Simulation summary

Formula & Space group & Functional & Result \\
\hline
CaAg₆O₈ & Fm3̄m & r²SCAN & imaginary part of the dielectric constant due to interband transitions at 0.5 eV 17; imaginary part of the dielectric constant due to interband transitions at 0.75 eV 5.2; imaginary part of the dielectric constant due to interband transitions at 1 eV 4.0; imaginary part of the dielectric constant due to interband transitions at 1.25 eV 2.0; imaginary part of the dielectric constant due to interband transitions at 1.5 eV 2.9; imaginary part of the dielectric constant due to interband transitions at 2 eV 4.1 \\
CaMg2CrN4 & Pmn21 & r²SCAN & band gap pressure coefficient 14.2 meV/GPa; calculated hydrostatic deformation potential of the gap (dE_g/dlnV) -1.67 eV; calculated direct-gap volume deformation potential aV -2.31 eV; inverse volume compressibility 118 GPa \\